With HSE03, we obtain for neutral V_Sn in platinum tin phosphide Pt5SnP (P4/mmm) (28-atom host supercell) a density of states within about 0.4 eV of the Fermi level of 0.203 states/eV per atom.

With optPBE-vdW, we obtain for neutral Ni_Co (next to 2 Co, 4 Fe, 4 Ni and 2 Pt) in Fe-Co-Pt-Ni compound Fe2Co2PtNi3 (Pmm2) (32-atom host supercell) a density of states within about 0.4 eV of the Fermi level of 0.904 states/eV per atom, a spin polarisation near the Fermi level of -50.72 %, a net spin moment of the cell of 43.57 μB and a largest spin moment on one atom of 2.890 μB.

With HISS, we obtain for Cl_S (site 2 of 3) in TaSnS3Se (P3m1) (substitution level 1/12) a density of states within about 0.4 eV of the Fermi level of 0.346 states/eV per atom.

With r2SCAN, we obtain for Pd_Ni (site 2 of 3) in Mn-Pt-Ni compound Mn2Pt3Ni5 (P4/mmm) (with 10% palladium) a density of states within about 0.4 eV of the Fermi level of 0.799 states/eV per atom, a spin polarisation near the Fermi level of -45.44 %, a net spin moment of the cell of 24.77 μB and a largest spin moment on one atom of 3.858 μB.

With r²SCAN+rVV10, we obtain for Mn_Mg in Mg-Cu compound MgCu2 (P63/mmc) (substitution level 1/12) a density of states within about 0.4 eV of the Fermi level of 0.371 states/eV per atom, a spin polarisation near the Fermi level of -4.17 %, a net spin moment of the cell of 4.501 μB and a largest spin moment on one atom of 4.322 μB.

With BEEF-vdW, we obtain for Ca_Ir in rutile IrO2 (substitution level 1/8) a density of states within about 0.4 eV of the Fermi level of 0.580 states/eV per atom.

Calculations on In substituting for Pt in TiPtSe3Te (P3m1) (1 in 4) with r²SCAN+D3(BJ) yield a density of states within about 0.4 eV of the Fermi level of 0.448 states/eV per atom.

Calculations on the La-Hf-Rh compound LaHfRh2 (P4/mmm) with r²SCAN+D3(BJ)-ATM yield a density of states within about 0.4 eV of the Fermi level of 0.751 states/eV per atom.

With PBEsol, we obtain for Bi_Nb in D022 NbAl3 (substitution level 1/9) a density of states within about 0.4 eV of the Fermi level of 0.321 states/eV per atom.

With PBEsol, we obtain for Ti_Hf in Hf-Mo-Ga compound HfMoGa6 (P4/mmm) (substitution level 1/4) a density of states within about 0.4 eV of the Fermi level of 0.418 states/eV per atom.

With r²SCAN+SOC, we obtain for the Ru-Ir-Ga compound RuIr6Ga (P4/mmm) a density of states within about 0.4 eV of the Fermi level of 0.680 states/eV per atom.

Calculations on neutral Ag_In in Ca-Ag-In compound Ca2AgIn (Fm-3m) (32-atom host supercell) with BEEF-vdW yield a density of states within about 0.4 eV of the Fermi level of 0.649 states/eV per atom.

Calculations on neutral C_i in Ca-Au-Zn compound CaAu2Zn5 (Immm) (24-atom host supercell) with PBEsol yield a density of states within about 0.4 eV of the Fermi level of 0.335 states/eV per atom.

Calculations on Mn_Si in Ge3Si (R-3) (substitution level 1/16) with r2SCAN yield a density of states within about 0.4 eV of the Fermi level of 0.122 states/eV per atom, a spin polarisation near the Fermi level of 8.84 %, a net spin moment of the cell of 3.731 μB and a largest spin moment on one atom of 3.687 μB.

Calculations on a neutral H interstitial in Cr3GaHfSe8 (R3m) (26-atom cell) with PBEsol (remark: doubtful: the moment doesn't fit the electron count, so bands are partly filled on this k-mesh) yield a density of states within about 0.4 eV of the Fermi level of 0.256 states/eV per atom, a spin polarisation near the Fermi level of -8.17 %, a net spin moment of the cell of 17.27 μB and a largest spin moment on one atom of 2.774 μB.

With r²SCAN+rVV10, we obtain for neutral V_Fe (site 4 of 5) in Fe-Co compound Fe7Co (Pmmm) (32-atom host supercell) a density of states within about 0.4 eV of the Fermi level of 0.629 states/eV per atom, a spin polarisation near the Fermi level of -56.93 %, a net spin moment of the cell of 79.41 μB and a largest spin moment on one atom of 2.946 μB.

With AM05, we obtain for the hafnium cadmium silicide Hf11CdSi8 (I4/m) a density of states within about 0.4 eV of the Fermi level of 0.536 states/eV per atom.

With r2SCAN, we obtain for Pb substituting for La in La2NiO4 (Cmce) (12.5% Pb) a density of states within about 0.4 eV of the Fermi level of 0.045 states/eV per atom and a spin polarisation near the Fermi level of 95.51 %.

With HSE06, we obtain for Zn_Au in Sr-Au compound Sr2Au (I4/mcm) (substitution level 1/8) a density of states within about 0.4 eV of the Fermi level of 0.655 states/eV per atom.

Calculations on Nb_Ta in tantalum boride TaB (Cmcm) (with 7.14% niobium) with OFR2 yield a density of states within about 0.4 eV of the Fermi level of 0.211 states/eV per atom.

Calculations on a neutral Ga-on-Ba antisite in Ba2Pt4Ga3Sb (C222) (30-atom cell) with rMS-RPBEl yield a density of states within about 0.4 eV of the Fermi level of 0.451 states/eV per atom.

With v2-sregTM, we obtain for the magnesium titanium oxide MgTi2O4 (Fd-3m) a density of states within about 0.4 eV of the Fermi level of 0.597 states/eV per atom.

With HSE06, we obtain for Mg3ZnAl3 (P63/m) (remark: doubtful) a density of states within about 0.4 eV of the Fermi level of 0.327 states/eV per atom.

With r2SCAN, we obtain for neutral V_Ag (site 7 of 7) in Ag-Ga-Sn compound Ag14GaSn (Amm2) (32-atom host supercell) a density of states within about 0.4 eV of the Fermi level of 0.279 states/eV per atom.